Computed values

We ran r2SCAN + SOC on Sn2Mo [P6222] (geometry optimized at the r²SCAN level) and found that its average Fermi velocity is 3.59 ×10⁵ m/s. We ran r2SCAN on HSE06 geometries on a nearest-neighbor F_{O}–Mg_{In} pair in bixbyite indium(III) oxide [Ia-3] (charge +1, spin 1/2, on the In site with 6 O at a mean 2.18 Å, about C1 symmetry, nucleus: In with 6 O at 2.14 to 2.19 Å, 2.19 Å from the atom with the most spin) and found that its ¹¹⁵In nuclear quadrupole coupling constant is -86.9 MHz and its integrated spin magnetization in the atom's Voronoi volume is -0.009 electrons. We ran DFT (r2SCAN) on Cl substituting for Co at the Σ5 (310)[001] symmetric tilt grain boundary in fluorite CoSi2 (most stable site, one solute atom per 0.89 nm²) and found that its d_min(Cl-Si) at the Cl solute is 2.31 Å, its d_min(Cl-Co) at the Cl solute is 2.32 Å, its net atomic charge of the Cl solute (Bader) is -0.75 e and its atomic volume of the Cl solute (Voronoi) is 15.9 Å^3. We ran ωB97X-D3(BJ) on the transition state of the gas-phase ligand metathesis of WOF4 with Al(CH3)3 yielding WO(CH3)F3 and Al(CH3)2F (singlet PES, step 2/2) and found that its interatomic distance R(W-F) for the bond cleaved during the reaction is 2.41 Å, its Mayer bond order of the reaction's scissile W–F bond is 0.20, its interatomic distance R(Al-C) for the bond cleaved during the reaction is 2.48 Å, its Mayer bond order of the reaction's scissile Al–C bond is 0.20, its W–C distance (bond formed in the reaction) is 2.19 Å and its Mayer bond order of the W–C bond formed in the reaction is 0.93. We ran r2SCAN+rVV10 on the reaction O-H* + HfCl4 → O-HfCl3* + HCl on a-HfO2 with a surface OH coverage of 6.7 per nm² (surface cell area 1.19 nm²) (remark: one patch of a glass that a learned potential made) and found that its net Bader charge of the reacting Hf atom at the TS is 2.51 e and its net Bader charge of the reacting Cl atom at the TS is -0.53 e. When H2O adsorbed on a full inhibitor layer of acetylacetone (enol) (bound by Hacac + NH2* → C5H7O2* + NH3; 3.4 per nm²) on a-Si3N4 surface bearing 4.3 NH2 groups and 4.3 NH groups per nm² (surface cell area 1.16 nm², p = 10 Pa) is calculated with transition-state theory on rev-vdW-DF2//r2SCAN+rVV10 (remark: r2SCAN+rVV10 missed its lab check on layers' densities and losses; one patch of a glass that a learned potential made; the slab has a lower form), the log10(equilibrium coverage) of the molecularly adsorbed species at 250 °C, as a fraction of sites and with reactions neglected is -8.3. When interstitial H in wurtzite AlN [P63mc] (charge +1, atom: Al with 4 N at 1.83 to 2.09 Å and 3 Al at 2.59 Å, 2.0 Å from the defect) is calculated with HSE06 ΔSCF on r2SCAN geometries (remark: such values missed their lab check, which had only other elements), the ΔE_B(Al 2p) relative to the perfect crystal is 0.96 eV. We ran binary-encounter-Bethe (BEB) theory on Hartree-Fock orbitals with an ωB97M-V threshold on gaseous ZnEt(SH) (name: ethyl(sulfanyl)zinc) (remark: not checked against measurements) and found that its total electron ionization cross section at 70 eV is 12.4 Å², its total electron ionization cross section at 100 eV is 12.0 Å², its total electron ionization cross section at 200 eV is 9.55 Å², its total electron ionization cross section at 500 eV is 5.79 Å² and its total electron ionization cross section at 1000 eV is 3.60 Å². When one CH4 molecule in SiO2 (amorphous, Si:OH = 6:1, model formula Si36O75H6) is calculated with r2SCAN on r2SCAN+rVV10 geometries (remark: not checked against measurements; the glass is a bond-switching model; in some cells counted from a lower form of the glass, or a lower path may be missing), the permeation energy barrier ΔE_perm (top of the easiest pathway through the glass, with the free gas as zero), median value for 5 cells is 1.15 eV and the median diffusion activation energy E_D (5 cells, maximum along the most favourable pathway through the glass, measured from the most stable site) is 1.16 eV. When B hopping between interstitial positions in zinc-blende indium(III) phosphide [F-43m] (path: the lowest for long-range travel, charge +1) is calculated with hybrid DFT (HSE06) (remark: a rival form or path lies close; the same calculation in r2SCAN missed its lab check), the activation volume for migration (positive when the barrier increases with pressure) is -10.3 Å^3, the lowest slope of migration energy vs. tensile biaxial strain in the (001) plane among hop orientations is 29 meV/%, the highest slope of migration energy vs. tensile biaxial strain in the (001) plane among hop orientations is 65 meV/%, the (∂E_m/∂ε)_min over orientations, uniaxial stress along [110], tension positive is 7 meV/% and the highest change in migration barrier per unit tensile strain over all orientations, uniaxial stress along [110] is 52 meV/%. We ran r2SCAN+rVV10 on the reaction NH3(g) + H* → NH2* + H2(g) (exchange with a surface group; the two bonds swap partners) at a surface Si atom at a step's edge on H-covered 4H-SiC(000-1) with bilayer steps (2.62 nm² cell) and found that its net Bader charge of the reacting Si atom at the saddle point is 2.89 e and its net Bader charge of the reacting N atom at the saddle point is -1.38 e. We ran RPBE on Ru segregant at the N-terminated Cu(111)/WC-type TaN(0001) coincidence interface (A = 0.66 nm² per solute, coincidence lattice of 4:3 surface meshes, azimuthal rotation 30°, TaN strained by -0.6% and -0.6%) (remark: the same calculation in r2SCAN missed its lab check; an idealized interface, with no sites tried inside the TaN; the fracture surfaces are metastable) and found that its ΔW_sep per solute atom (Rice-Wang), solute on the TaN fracture surface, negative for embrittlement is 0.30 eV. We ran ωB97M-V/SMD//B3LYP-D4 on the first transition state in the aqueous cleavage of the Si-Si bond of SiH2(OH)-Si(GeH3)3 (a cluster model of SiGe) by water (3 further explicit waters, in pure water, direct path with no adduct; at this point: Si-O forms, Si-Si breaks and 2 H transfers) and found that its bond order (Wiberg) of the Si–Si linkage to the departing fragment is 0.48, its net atomic charge of the silicon centre from intrinsic atomic orbitals is 1.18 e, its leaving Si atom charge (IAO) is -0.26 e and its WBI(Si–O, forming) is 0.55. When one impact of a neutral 25 eV He atom on Si(100)-(2×1), with one H on each dimer atom (incident along the normal, on a line that passes 1.92 Å from Si 1.2 Å below the top and 0.14 Å from Si 2.5 Å below the top, slab at 0 K, at the moment of the greatest force on the projectile) is calculated with DFT (r2SCAN) (remark: not checked against measurements; the pseudopotentials make the closest collision's repulsion too low; one trajectory, not a mean), the potential energy U, with U = 0 for the slab at rest and the projectile infinitely far away is 21.87 eV. We ran rev-vdW-DF2 on TaNCl4 adsorbed on N-terminated ε-TaN(10-11) (remark: some starts fell apart, so it may be short-lived) and found that its net QTAIM charge on the adsorbate is -1.40 e, its ΔWF on adsorption, 1.12 nm² per adsorbate is 0.38 eV and its wavenumber of the stiffest harmonic adsorbate mode is 840 cm-1. We ran harmonic transition-state theory on RPBE//rev-vdW-DF2 on the CHCHC* → CHC* + CH* step on the Al-terminated (110) facet of γ-TiAl and found that its base-10 logarithm of the forward reaction rate constant in s⁻¹ at 200 °C is 7.8, its base-10 logarithm of the forward reaction rate constant in s⁻¹ at 300 °C is 8.7, its base-10 logarithm of the forward reaction rate constant in s⁻¹ at 400 °C is 9.4 and its log10 of the reverse rate constant in s⁻¹ at 300 °C, per site at unit coverages is 4.3. When the polar dissociation of an isolated GeF2(OH) molecule to GeF(OH)⁺ and F⁻ by electron impact is calculated with r2SCAN-D4//ωB97X-D3(BJ) (remark: not checked against measurements), the E_th (thermochemical, 0 K) is 10.26 eV. We ran r2SCAN + Boltzmann transport with a constant relaxation time on face-centered cubic potassium metal (geometry optimized at the r²SCAN level) (remark: this method missed its lab check on Hall coefficients for a constant mean free path) and found that its weak-field ordinary Hall coefficient at 295 K is -4.80 ×10⁻¹⁰ m³/C. We ran rev-vdW-DF2 on CH2CHCCH adsorbed on the Cu(111) surface (remark: this method missed its lab check on binding energies) and found that its ΔG_ads (harmonic approximation, 200 °C, 10 Pa) is -0.10 eV, its ΔG_ads (harmonic approximation, 300 °C, 10 Pa) is 0.17 eV and its ΔG_ads (harmonic approximation, 400 °C, 10 Pa) is 0.44 eV. We ran DFT (r2SCAN) on a nearest-neighbor V_{O}–V_{O} pair in theta-aluminum oxide (charge-state-specific ground-state geometry) (remark: not checked against measurements) and found that its V_rel (q = 0) is -3.9 Å^3, its rate of change of formation energy with (001) in-plane biaxial tensile strain at charge 0 is 121 meV/% and its dE_f/dε (uniaxial stress ∥ [100], tensile ε > 0, q = 0) is -25 meV/%. We ran r2SCAN+rVV10 on NH2 adsorbed on α-cristobalite SiO2(101) with 4.9 F per nm² (coverage 0.61 per nm², intact) and found that its minimum non-bonding separation of adsorbate N from surface Si is 3.38 Å and its largest Δr(N–H) upon adsorption is 0.001 Å. When the reactant complex of the gas-phase reaction Al(CH3CH(CH3)O)(CH3)2 + HOSiH2OSiH2OH → Al(OSiH2OSiH2OH)(CH3)2 + CH3CH(CH3)OH (singlet; second reactant: a molecular model of a pair of neighbouring silanols; surface modeled: silica) is calculated with ωB97X-D3(BJ), the H–O distance (bond formed in the reaction) is 1.69 Å and the Mayer bond order of the H–O bond formed in the reaction is 0.09. When SrMg2Pd [Cmcm] (r2SCAN structure, axes a < c < b) is calculated with LAK, the specific Sharvin conductance, (111) plane is 0.513 ×10¹⁵ S/m². We ran LAK on Be2Hf [P6/mmm] (remark: not checked against measurements; the lattice has imaginary phonons at 295 K in one or more functionals) and found that its specific Sharvin conductance, (0001) plane is 0.908 ×10¹⁵ S/m², its specific Sharvin conductance, (10-10) plane is 0.760 ×10¹⁵ S/m², its specific Sharvin conductance, (11-20) plane is 0.776 ×10¹⁵ S/m², its specific Sharvin conductance, (10-11) plane is 0.894 ×10¹⁵ S/m² and its orientation-averaged ballistic conductance per unit area is 0.843 ×10¹⁵ S/m². When a surface O atom (bonded to H and 2 Zn; donating an H bond to O; 0.1 Å above the adsorbate-free surface's top heavy atom) beside the adsorbed product of the step O-H* + Hf(NMe2)4 → O-Hf(NMe2)3* + HNMe2 on hydroxylated wurtzite ZnO(0001) with a bridging OH density of 5.6 × 10¹⁴ cm⁻² (at a coverage of 0.92/nm²) is calculated with PBEsol ΔSCF on r2SCAN+rVV10 geometries (remark: its lab check passed, but had no case like this; the slab has an unscreened polarization field; the slab's own field lowers the top's lines by roughly 0.2 eV against the substrate's; the product may have lower forms), the BE(O 1s) relative to E_vac of the surface prior to adsorption (single-line experimental calibration) is 533.83 eV and the ΔE_B(O 1s) relative to the substrate line is 0.30 eV. When t-phase ZrO2 (space group P42/nmc) with 3.12 cation% Ba and 6.25 cation% Ta (zero stress, one Zr29Ta2BaO64 special quasirandom structure (SQS)) is calculated with r2SCAN+rVV10 (remark: not checked against measurements), the shortest pseudocubic lattice parameter is 5.100 Å, the intermediate edge length of the pseudocubic cell is 5.111 Å and the longest pseudocubic lattice parameter is 5.250 Å. When one Mo atom adsorbed on two Cu monolayers grown pseudomorphically on Rh(111) is calculated with transition-state theory on PBEsol (remark: not checked against measurements; the adatom is metastable, as it's lower once it enters or rearranges the surface; a lower route may have been missed; functionals disagree on its spin; the added element's arrangement is assumed; only a scale, as the barrier is under 3 kT), the jump rate per path along the easiest diffusion direction at 250 °C is 5.1e+11 s⁻¹ and the jump rate per path along the easiest diffusion direction at 400 °C is 9.2e+11 s⁻¹. When the •Si≡O3 defect near the interface of SiO2 on Si-strained Si0.75Ge0.25(001) (3.6 Å into the amorphous SiO2 from interface 2, total charge 0, reaction: Si-H + HCl → Si-Cl + H2) is calculated with HISS (remark: one path at one site in one model; not checked against measurements), the initial-state energy relative to the isolated neutral passivated site and gas-phase HCl is 0.06 eV, the E_TS − [E(neutral passivated site) + E(HCl, gas)] is 1.91 eV, the E_final − [E(isolated neutral passivated site) + E(HCl, gas)] is -0.34 eV and the asymptotic reaction energy (separated reactants to separated products) is -0.68 eV. We ran r2SCAN-D4//ωB97X-D3(BJ) on gaseous AsCl2(NEt2) (name: dichloro(diethylamino)arsine) (remark: not checked against measurements; the ion is at best metastable) and found that its adiabatic ionisation potential (AIP) is 7.97 eV. We ran ωB97X-D3(BJ) on gaseous ZrCl3(OtBu)⁻ (doublet, anion of: (tert-butoxo)trichlorozirconium) and found that its ZPVE is 3.503 eV. We ran HSE06 on r2SCAN geometries on a Zn atom (bonded to 4 O; 2.71 Å from the defect) at interstitial H (charge -1; as a hydroxyl; nearest metals Zn at 2.4 Å, Zn at 2.5 Å, In at 2.6 Å, Zn at 2.7 Å and In at 2.9 Å) in amorphous In-Zn-O with In:Zn = 1:5 (remark: such values missed their lab check; a learned potential made the glass; it may ionize in a larger cell; metals trap two of the electrons, and in HSE06 such forms are almost never as stable as charge +1) and found that its ⁶⁷Zn quadrupolar coupling constant C_Q is 28.6 MHz. We ran ωB97M-V/C-PCM//B3LYP-D4 on the aqueous cleavage of the Si-Si bond of SiH(OH)-SiH2 in the ring SiH(OH)(SiH2)4 (a cluster model of amorphous silicon) by water (+3 explicit H2O, pure H2O, associative, not the lowest path found) (remark: this method missed its lab check) and found that its effective activation Gibbs energy at 25 °C (maximum rise above the lowest preceding minimum, reactants included) is 98.2 kJ mol⁻¹.